When Mn₂ZnAs₂ [Cm] is calculated with DFT-r2SCAN, the density is 5.69 g/cm^3, the E_compound − E_competing phases is 23 meV/atom and the cohesive energy is 3.07 eV per atom.
When Ba2RhO4 [I4/mmm] is calculated with DFT-r2SCAN, the energy width ΔE of the transparent range above the lowest plasmon resonance is 0.15 eV, the bandwidth of hyperbolic dispersion is 0.79 eV, the C* (CIE L*C*h) is 9, the color coordinate L* is 48, the a* (redness/greenness) is 8 and the CIE b* is 3.
We ran DFT-r2SCAN on TiW₃P₄ [Pm] and found that its bandwidth of hyperbolic dispersion is 0.00 eV, its C* (CIE L*C*h) is 6, its color coordinate L* is 76, its a* (redness/greenness) is 2, its CIE b* is 5 and its minimum plasma energy over polarizations is 2.58 eV.
We ran r²SCAN+rVV10 on BaIn₂Br₄ [Pmmn] and found that its density is 4.94 g/cm^3, its E_compound − E_competing phases is 50 meV/atom and its cohesive energy is 3.39 eV per atom.
When Au₂BeGaPb [P4/nmm] is calculated with DFT-PBEsol, the ω_log is 3.9 meV, the defect-free London length λ_L is 45 nm, the intrinsic coherence length ξ_0 is 95 nm, the superconducting gap variation over the Fermi surface is 16 % and the λ × mean-squared phonon energy is 174 meV².
When CaSnTe₂ [P4/mmm] is calculated with r²SCAN+rVV10 (remark: without LO-TO splitting), the top zone-centre optical mode is 171 cm⁻¹.
We ran r²SCAN+rVV10 on RbCuSe [P4/nmm] and found that its density is 5.24 g/cm^3, its E_compound − E_competing phases is 99 meV/atom and its cohesive energy is 3.25 eV per atom.
We ran DFT-r2SCAN on sodium hexachlorozirconate(IV) [P2₁/c] and found that its high-frequency dielectric constant is 3.02.